Compound & Space group & System & Method & CO adsorption energy (RPA) [eV] \\
\hline
Ni7B3 & P63mc & (0001) surface & RPA, on RPBE's structures & -1.47 \\
SrRuP & P4/nmm & (001) facet & RPA, on RPBE's structures & -1.28 \\